Q: What does hybrid DFT (HSE06) give for a pair made of La at the Hf position and F at the O position in monoclinic hafnium(IV) oxide in #14 (in its lowest form at each charge) (remark: the supercell may bias an open shell's anisotropy; not checked against measurements)?
A: The change in defect formation energy at -1.5% volumetric strain under hydrostatic deformation, charge state +1, Fermi level at the VBM is 246 meV, the change in defect formation energy at +1.5% volumetric strain under hydrostatic deformation, charge state +1, Fermi level at the VBM is -289 meV, the formation enthalpy change of the defect in charge state +1 with -2% equibiaxial strain in the (001) plane, Fermi energy at the valence-band edge is 324 meV, the formation enthalpy change of the defect in charge state +1 with +2% equibiaxial strain in the (001) plane, Fermi energy at the valence-band edge is -403 meV, the strain-induced shift in formation energy for charge state q = +1 with E_F at the valence band maximum, uniaxial stress along [100], ε = -1% is 13 meV and the strain-induced shift in formation energy for charge state q = +1 with E_F at the valence band maximum, uniaxial stress along [100], ε = +1% is -27 meV.